VRh3 on β-Ga2O3(100) | r2SCAN with HSE06 band edges (remark: this method failed its lab check) | φ_Bn 0.19 eV | φ_Bp 3.99 eV
Au contact on O-terminated diamond(110) | r2SCAN with HSE06 band edges (remark: this method failed its lab check) | φ_Bn 2.05 eV | φ_Bp 3.24 eV
CuAl contact on GaAs(001) | r2SCAN with HSE06 band edges (remark: this method failed its lab check) | φ_Bn 0.43 eV | φ_Bp 0.79 eV
La-ended La2SiO5(010)–Sb(0001) interface | r2SCAN+rVV10 with HSE06 band edges | φ_Bn 2.96 eV
F_i at the TiC(111)/4H-SiC(000-1) interface, areal density 3.05 × 10¹⁴ cm⁻² | r²SCAN (remark: the cell has a built-in field; a lone dopant may differ; an idealized interface; this method failed its lab check on Si and Ge) | Φ_Bn 1.14 eV | barrier height for hole injection from the contact 1.46 eV
P63/mmc Tb(0001)/P42/mnm MgF2(100) interface | r2SCAN+rVV10 with HSE06 band edges (remark: this method failed a lab check: a barrier's change between two metals on one substrate; 4f levels left out) | φ_Bn 1.97 eV | φ_Bp 7.66 eV
Ru2Si contact on AlN(10-10) | r2SCAN with HSE06 band edges (remark: this method failed its lab check) | φ_Bn 2.78 eV | φ_Bp 2.83 eV
Tb contact on BeTe(001) | r2SCAN with HSE06 band edges (remark: this method failed a lab check: a barrier's change between two contacts on one III–V crystal; this method failed a lab check: a barrier's change between two nitrides or other such compounds on Si or Ge; 4f levels left out) | φ_Bn 1.15 eV | φ_Bp 1.26 eV
NiAs contact on InGaP2(110) | r2SCAN with HSE06 band edges (remark: this method failed a lab check: a barrier's change between two contacts on one III–V crystal; this method failed a lab check: a barrier's change between two nitrides or other such compounds on Si or Ge) | φ_Bn 0.84 eV | φ_Bp 0.89 eV
Cmcm ZrSi(111)/P3121 Te(10-10) interface | r2SCAN+rVV10 with HSE06 band edges (remark: this method failed a lab check: a barrier's change between two metals on one substrate) | φ_Bn 0.42 eV | φ_Bp -0.01 eV
NbSi2 contact on Ge(111) | r2SCAN with HSE06 band edges | φ_Bn 0.58 eV | φ_Bp 0.07 eV
a-Al2Ba2O5/GaN gate stack | r2SCAN with hybrid band edges (remark: a learned potential made the glass; this method failed a lab check: barrier for electrons) | CBO (Al2Ba2O5 minus GaN) 1.705 eV
LaAlO3(11−20)–Pt(001) interface | r2SCAN+rVV10 with HSE06 band edges | φ_Bn 2.27 eV
C2/m CuAl(10-1)/P63mc AlN(10-10) interface | r2SCAN+rVV10 with HSE06 band edges (remark: this method failed a lab check: a barrier's change between two metals on one substrate) | φ_Bn 2.80 eV | φ_Bp 2.85 eV
Ag(001) on BN(0001) (layered boron nitride structure) | r2SCAN+rVV10 with HSE06 band edges | φ_Bn 2.81 eV
I4/mmm TiAl3(112)/Pm-3m Sr3BiN(100) interface | r2SCAN+rVV10 with HSE06 band edges (remark: this method failed a lab check: a barrier's change between two metals on one substrate) | φ_Bn 0.28 eV